{"formula": "monoclinic Pm31CdN31S", "sg": "Cm, No. 8", "xc": "HSEsol", "remark": "4f levels left out", "theoretical VBM–CBM gap [eV]": 0.81}
{"formula": "tetragonal BaAc2Te4", "sg": "I-42d, No. 122", "xc": "HSE06", "theoretical VBM–CBM gap [eV]": 2.22}